First-principles data

formula & case & functional & remark & mean Born effective charge of Ce along a [e] & mean Born effective charge of Ce along b [e] & mean Born effective charge of Ce along c [e] & mean Born effective charge of Ti along a [e] & mean Born effective charge of Ti along b [e] & mean Born effective charge of Ti along c [e] \\
\hline
anatase TiO2 with 4 Ce for Ti in 8 formula units & one quasi-random cell, stress-free, space group P21, the ideal anatase cell's axes a ≤ b & PBEsol on r2SCAN+rVV10 geometries & not checked against measurements; the anatase cell is probably only metastable; the anatase cell is partly reconstructed & 5.73 & 5.73 & 6.10 & 5.05 & 5.05 & 5.05 \\